Computed values

Within r2SCAN+rVV10, trigonal SnHfZrSe₆ (space group P3m1, no. 156) is found to have a shear modulus (Hill average) of 22.00 GPa, a Young's modulus (Hill average) of 54.27 GPa, an elastic constant C11 of 119.5 GPa, an elastic constant C12 of 26.95 GPa and an elastic constant C13 of 9.65 GPa.
Within PET-OMat-S (machine-learned potential), tetragonal FeMg₄STe₄ (space group I4̄, no. 82) is found to have a shear modulus (Hill average) of 14.05 GPa, a Young's modulus (Hill average) of 37.57 GPa, an elastic constant C11 of 53.51 GPa, an elastic constant C12 of 29.10 GPa, an elastic constant C13 of 32.61 GPa and an elastic constant C33 of 50.65 GPa.
rhombohedral Mn₃MoHf₂ (space group R3̄m, no. 166) was studied in r2SCAN+SOC (remark: doubtful), where its net moment equals 0.66 μB/atom.
tetragonal Pt₃Hf₅ (space group P4̄m2, no. 115) was studied in HSE, where its calculated band gap equals 0.00 eV.
Within HSE, tetragonal PtNi₃Mn (space group I4mm, no. 107) (on the lattice of MnNi3Co) is found to have a density of states within about 0.2 eV of the Fermi level of 0.226 states/eV per atom, a spin polarisation near the Fermi level of -12.66 % and a largest spin moment on one atom of 3.798 μB.
Within GGA-PBEsol, monoclinic Ti₆C₃N₂ (space group C2/m, no. 12) (-2% biaxial strain in the (010) plane) is found to have a calculated band gap of 0.00 eV.
Within r²SCAN, monoclinic PbBePSb (space group Cc, no. 9) (on the lattice of BeSnPSb) is found to have a density of states within about 0.2 eV of the Fermi level of 0.080 states/eV per atom, a shear modulus (Hill average) of 36.33 GPa, a Young's modulus (Hill average) of 92.57 GPa, a Poisson's ratio (Hill average) of 0.274, a longitudinal speed of sound in a polycrystal of 4.246 km/s and a transverse speed of sound in a polycrystal of 2.369 km/s.
Within r2SCAN+rVV10, VRuNiSi3 (space group Pmm2) is found to have an energy of formation of -0.38 eV/atom.
Within r²SCAN, orthorhombic VNi₄Si₃ (space group Cmm2, no. 35) is found to have a volume of 11.3 Å³/atom.
orthorhombic SnGe₃S₄ (space group Pmmm, no. 47) (at 1 GPa) was studied in r²SCAN, where its volume equals 20.5 Å³/atom.
tetragonal Au₃Ni₁₂Co (space group P4/mmm, no. 123) was studied in HSE (remark: doubtful: the cell isn't fully relaxed), where its volume equals 12.9 Å³/atom.
tetragonal InZn₂SrGe (space group I4mm, no. 107) was studied in BEEF-vdW, where its energy of formation equals -0.30 eV/atom.
cubic SnO₂ (space group Pa3̄, no. 205) (+2.25% shear strain between [110] and [001]) was studied in r²SCAN, where its calculated band gap equals 1.53 eV. In experiments on unstrained SnO2 (rutile, P42/mnm), the band gap is 3.5 eV.
Within MEAM (force field), MnFe3 (space group Pmma) is found to have a volume of 11.8 Å³/atom.
Within GGA-PBEsol, cubic ZrB₁₂ (space group Fm3̄m, no. 225) (+2.4% biaxial strain in the (111) plane, other dimensions held) is found to have a density of states within about 0.4 eV of the Fermi level of 0.105 states/eV per atom, an energy relative to the unstrained cell of 17.16 meV/atom and a mean in-plane stress, positive in tension of 14.18 GPa.
Within GGA-PBEsol, PrAg2In (space group Fm-3m) (remark: not the ground state) is found to have an energy of formation of -0.29 eV/atom.